Simulation summary

r2SCAN on HSE06 geometries predicts that an aluminum substitutional on germanium adjacent to a fluorine substitutional on oxygen in α-quartz GeO₂ (P3₁21) (defect charge -1, electron spin 1/2, point symmetry ~C1) (remark: this charge is never the stable one) has a total spin population on the Al atoms of 0.00 electrons, a total spin population on the F atoms of 0.12 electrons, a total spin population on the Ge atoms of 0.49 electrons and a total spin population on the O atoms of 0.39 electrons.

r2SCAN on HSE06 geometries predicts that a titanium substitutional on aluminum in AlN (0 charge state, S = 1/2, symmetry close to Cs) has a total spin population on the Al atoms of 0.06 electrons, a total spin population on the N atoms of 0.09 electrons and a total spin population on the Ti atoms of 0.85 electrons.

PBEsol on HSE06 geometries predicts that a chlorine substitutional on oxygen adjacent to a magnesium substitutional on aluminum in α-Al₂O₃ (R-3c) (defect charge +1, electron spin 1/2, point symmetry ~C1) (remark: this charge is never the stable one) has a total spin population on the Al atoms of -0.01 electrons, a total spin population on the Cl atoms of 0.01 electrons, a total spin population on the Mg atoms of 0.00 electrons and a total spin population on the O atoms of 1.00 electrons.

HSE06 predicts that a substitutional aluminum atom adjacent to a substitutional beryllium atom in C (Fd-3m) (0 charge state, S = 1/2, symmetry close to Cs) has a total spin population on the Al atoms of 0.05 electrons, a total spin population on the Be atoms of 0.01 electrons and a total spin population on the C atoms of 0.94 electrons.